DFT results

DFT (r2SCAN) predicts that Ba<sub>4</sub>Pd [Pm-3m, #221] has an average DOS within approximately ±0.2 eV of the Fermi level of 0.802 states/eV per atom, a G<sub>VRH</sub> of 8.21 GPa, a VRH Young's modulus of 20.73 GPa, a second-order elastic constant C<sub>11</sub> of 25.58 GPa, a second-order elastic constant C<sub>12</sub> of 9.08 GPa and a second-order elastic constant C<sub>44</sub> of 8.18 GPa.
DFT (r2SCAN) predicts that Cr<sub>3</sub>Ni [Pm-3n, #223] (biaxially strained by +1% in the (001) plane, cell otherwise fixed) has an average DOS within approximately ±0.2 eV of the Fermi level of 1.437 states/eV per atom, a strain-induced change in total energy of 4.375 meV per atom and a mean in-plane stress σ<sub>∥</sub> (positive = tensile) of 6.188 GPa.
DFT (r2SCAN) predicts that Si5CSn4 [R3m] (at 6 GPa) has an average DOS within approximately ±0.2 eV of the Fermi level of 0.063 states/eV per atom.
rSCAN predicts that Ni<sub>2</sub>In [Cmcm, #63] has an average DOS within approximately ±0.2 eV of the Fermi level of 0.681 states/eV per atom.
DFT-LDA predicts that ScTaS<sub>4</sub> [P2/m, #10] (+2.4% equibiaxial strain in (100)) has an average DOS within approximately ±0.2 eV of the Fermi level of 0.111 states/eV per atom, a strain-induced change in total energy of 11.28 meV per atom and a mean in-plane stress σ<sub>∥</sub> (positive = tensile) of 3.799 GPa.
DFT-LDA predicts that Zr<sub>2</sub>TaMn<sub>3</sub> [P4/mmm, #123] has an average DOS within approximately ±0.2 eV of the Fermi level of 0.965 states/eV per atom and a largest local magnetic moment (spin contribution) of 0.000 μ_B.
GFN1-xTB (tight binding) predicts that WZr<sub>2</sub>S<sub>4</sub>Se<sub>2</sub> [P-6m2, #187] (remark: doubtful: it relaxed to a cell whose proportions differ from the given one's by over 8%) has an average DOS within approximately ±0.2 eV of the Fermi level of 0.896 states/eV per atom.
DFT-LDA predicts that CoNi3Al4 [Pmmm] (-1% biaxial strain in the (100) plane) has an average DOS within approximately ±0.2 eV of the Fermi level of 0.503 states/eV per atom.
DFT-LDA predicts that Co<sub>3</sub>Pd<sub>2</sub> [P-3m1, #164] has an average DOS within approximately ±0.2 eV of the Fermi level of 2.768 states/eV per atom and a largest local magnetic moment (spin contribution) of 0.000 μ_B.
DFT (PBEsol) predicts that ZrCo<sub>7</sub> [P-6m2, #187] has an average DOS within approximately ±0.2 eV of the Fermi level of 1.104 states/eV per atom, a spin polarization near the Fermi level of -58.38 %, a G<sub>VRH</sub> of 70.24 GPa, a VRH Young's modulus of 189.2 GPa, a second-order elastic constant C<sub>11</sub> of 283.0 GPa and a second-order elastic constant C<sub>12</sub> of 185.4 GPa.
rev-vdW-DF2 predicts that Ti<sub>2</sub>Br<sub>3</sub>ClI<sub>2</sub> [Pm, #6] (+1.5% shear, axes [001] and [010]) has an average DOS within approximately ±0.2 eV of the Fermi level of 0.758 states/eV per atom, a strain-induced change in total energy of 0.136 meV per atom and a shear stress component of 0.100 GPa.
DFT (PBEsol) gives Sc4AuAg2Cd [R-3m] an average DOS within approximately ±0.2 eV of the Fermi level of 0.887 states/eV per atom.